formula	symmetry	system	theory	remark	result
IrO2	P42/mnm	interstitial H, under 1 bar of H2, if no compound forms	PBEsol on rescaled r2SCAN geometries	not checked against measurements	log₁₀ solubility of H (H/host atomic ratio) at 100 °C -6.5; log₁₀ solubility of H (H/host atomic ratio) at 400 °C -5.2; log₁₀ solubility of H (H/host atomic ratio) at 800 °C -4.6
ruthenium monoaluminide	Pm-3m, #221	hydrogen interstitial (H_{i}), at 1 bar H2, assuming no compound formation	RPBE on rescaled r2SCAN geometries	not checked against measurements	log₁₀ solubility of H (H/host atomic ratio) at 100 °C -10.3; log₁₀ solubility of H (H/host atomic ratio) at 400 °C -7.0; log₁₀ solubility of H (H/host atomic ratio) at 800 °C -5.5
vanadium(III) nitride	P-6m2, #187	hydrogen interstitial (H_{i}), at 1 bar H2, assuming no compound formation	r2SCAN+rVV10 on rescaled r2SCAN geometries	not checked against measurements	log₁₀ solubility of H (H/host atomic ratio) at 100 °C -17.2; log₁₀ solubility of H (H/host atomic ratio) at 400 °C -11.3; log₁₀ solubility of H (H/host atomic ratio) at 800 °C -8.6
molybdenum	Im-3m, #229	H bound to a monovacancy, exposed to H2 gas at 1 bar, equilibrium vacancy population, compound formation suppressed	r2SCAN	not checked against measurements	log₁₀ solubility of H (H/host atomic ratio) at 100 °C -37.4; log₁₀ solubility of H (H/host atomic ratio) at 400 °C -21.6; log₁₀ solubility of H (H/host atomic ratio) at 800 °C -14.2
rhenium	P6_3/mmc, #194	H bound to a monovacancy, exposed to H2 gas at 1 bar, equilibrium vacancy population, compound formation suppressed	RPBE on rescaled r2SCAN geometries	not checked against measurements	log₁₀ solubility of H (H/host atomic ratio) at 100 °C -43.5; log₁₀ solubility of H (H/host atomic ratio) at 400 °C -25.6; log₁₀ solubility of H (H/host atomic ratio) at 800 °C -17.2
titanium monoaluminide	P4/mmm, #123	hydrogen interstitial (H_{i}), at 1 bar H2, assuming no compound formation	r2SCAN	not checked against measurements; run without spin, though r2SCAN would give the crystal moments	log₁₀ solubility of H (H/host atomic ratio) at 400 °C -2.7; log₁₀ solubility of H (H/host atomic ratio) at 800 °C -3.0
niobium subnitride	P-31m, #162	hydrogen interstitial (H_{i}), at 1 bar H2, assuming no compound formation	r2SCAN	not checked against measurements	log₁₀ solubility of H (H/host atomic ratio) at 100 °C -2.8; log₁₀ solubility of H (H/host atomic ratio) at 400 °C -3.3; log₁₀ solubility of H (H/host atomic ratio) at 800 °C -3.4
trinickel silicide	Pm-3m, #221	hydrogen interstitial (H_{i}), at 1 bar H2, assuming no compound formation	RPBE on rescaled r2SCAN geometries	not checked against measurements	log₁₀ solubility of H (H/host atomic ratio) at 100 °C -4.6; log₁₀ solubility of H (H/host atomic ratio) at 400 °C -4.4; log₁₀ solubility of H (H/host atomic ratio) at 800 °C -4.3
dititanium nitride	P4_2/mnm, #136	hydrogen interstitial (H_{i}), at 1 bar H2, assuming no compound formation	r2SCAN+rVV10 on rescaled r2SCAN geometries	not checked against measurements; beyond the dilute limit, so only a formal value	log₁₀ solubility of H (H/host atomic ratio) at 100 °C 3.2; log₁₀ solubility of H (H/host atomic ratio) at 400 °C 0.2; log₁₀ solubility of H (H/host atomic ratio) at 800 °C -1.2
platinum	Fm-3m, #225	H bound to a monovacancy, exposed to H2 gas at 1 bar, equilibrium vacancy population, compound formation suppressed	r2SCAN	not checked against measurements; run without spin, though r2SCAN would give the crystal moments	log₁₀ solubility of H (H/host atomic ratio) at 100 °C -10.1; log₁₀ solubility of H (H/host atomic ratio) at 400 °C -6.7; log₁₀ solubility of H (H/host atomic ratio) at 800 °C -5.1
tantalum(III) nitride	P-6m2, #187	hydrogen interstitial (H_{i}), at 1 bar H2, assuming no compound formation	RPBE on rescaled r2SCAN geometries	not checked against measurements	log₁₀ solubility of H (H/host atomic ratio) at 100 °C -19.9; log₁₀ solubility of H (H/host atomic ratio) at 400 °C -12.8; log₁₀ solubility of H (H/host atomic ratio) at 800 °C -9.5
gold dialuminide	Fm-3m, #225	hydrogen interstitial (H_{i}), at 1 bar H2, assuming no compound formation	r2SCAN+rVV10 on rescaled r2SCAN geometries	not checked against measurements	log₁₀ solubility of H (H/host atomic ratio) at 100 °C -15.8; log₁₀ solubility of H (H/host atomic ratio) at 400 °C -9.7; log₁₀ solubility of H (H/host atomic ratio) at 800 °C -6.9